Within HSE06+SOC, MgPtAu2O4 [P2/m] is found to have an undoped electrical conductivity over relaxation time along the best-conducting direction at 600 K of 0.0075 ×10¹⁸ per Ω m s, an undoped electrical conductivity over relaxation time along the best-conducting direction at 900 K of 0.16 ×10¹⁸ per Ω m s, a relaxation-time-normalized conductivity at 600 K (undoped, second-highest principal value) of 0.0033 ×10¹⁸ per Ω m s, a relaxation-time-normalized conductivity at 900 K (undoped, second-highest principal value) of 0.067 ×10¹⁸ per Ω m s, an undoped σ/τ along the least conducting axis at 600 K of 0.0017 ×10¹⁸ per Ω m s and an undoped σ/τ along the least conducting axis at 900 K of 0.035 ×10¹⁸ per Ω m s.

Re2SbO6 [C2/c] was studied in r2SCAN+SOC (remark: The undoped crystal's own electrons and holes change the coefficient by 10 μV/K or more up to 10²¹ per cm³ at 300 K, up to 10²¹ at 600 K and up to 10²¹ at 900 K, and the second set's often at heavier doping and lower temperature too. Those values, of which some even have their sign reversed, hang on the overlap, and on giving electrons and holes the same relaxation time. r2SCAN can close a real gap. HSE06 gives these bands no gap), where its undoped electrical conductivity over relaxation time along the best-conducting direction at 300 K equals 160 ×10¹⁸ per Ω m s, its undoped electrical conductivity over relaxation time along the best-conducting direction at 600 K equals 150 ×10¹⁸ per Ω m s, its undoped electrical conductivity over relaxation time along the best-conducting direction at 900 K equals 140 ×10¹⁸ per Ω m s, its relaxation-time-normalized conductivity at 300 K (undoped, second-highest principal value) equals 140 ×10¹⁸ per Ω m s, its relaxation-time-normalized conductivity at 600 K (undoped, second-highest principal value) equals 140 ×10¹⁸ per Ω m s and its relaxation-time-normalized conductivity at 900 K (undoped, second-highest principal value) equals 130 ×10¹⁸ per Ω m s.

Ba4Bi3SbO12 [C2/m] was studied in HSE06+SOC, where its intrinsic conductivity normalised by the relaxation time τ at 900 K equals 0.0030 ×10¹⁸ per Ω m s.

Within r2SCAN+SOC, SnS [Cmc2_1] is found to have an intrinsic conductivity normalised by the relaxation time τ at 600 K of 0.00012 ×10¹⁸ per Ω m s and an intrinsic conductivity normalised by the relaxation time τ at 900 K of 0.0085 ×10¹⁸ per Ω m s.